With r2SCAN, we obtain for Ni3Cu2 [R-3m] an ε′(633 nm) of -14 and a dielectric loss factor ε″ at 633 nm wavelength of 19. With r2SCAN, we obtain for Sc4Rh2CuZn [R-3m] a modulus of elasticity in shear of 41.0 GPa, a Young's modulus of 110 GPa, a transverse contraction ratio of 0.34, a density ρ of 6.23 g/cm³, a hydrostatic bulk modulus of 116 GPa and a Ranganathan–Ostoja-Starzewski anisotropy index of 0.13.